With r2SCAN, we obtain for Au at an Ta site in a-TaC (mean value over the sites sampled) (remark: not checked against measurements; a learned potential made the glass; some hops end in hardly any well; other atoms move most in some hops; some hops don't start from their lowest state; sites were chosen for an easy hop of the host's atom) a barrier to hop into a neighbouring Ta vacancy of 0.35 eV.

Calculations on the reaction AlH* → Al* + H* on Al-terminated Al3Ta(110) with optB88-vdW//rev-vdW-DF2 (remark: this method puts whole depositions too far uphill) yield a reaction energy (each species adsorbed separately) of -0.10 eV.

Calculations on SiH3N(CH3)2* dissociation to SiH2N(CH3)2* and H* on the Ni/Si-terminated NiSi(111) surface at a preadsorbed CH2CHCH2 coverage of 1.7 nm⁻² (lateral cell area: 1.16 nm²) with r2SCAN+rVV10//rev-vdW-DF2 (remark: the same calculation in rev-vdW-DF2 missed its lab check on clean surfaces' barriers; an adsorbed state may be short-lived) yield an activation barrier from the adsorbed reactant of 0.06 eV.

With r2SCAN with spin–orbit coupling, we obtain for orthorhombic Mg5Tl2 (Ibam) (r2SCAN-optimized geometry with lattice parameters c < a < b) a ballistic conductance per area (across the (111) plane) of 0.422 ×10¹⁵ S/m².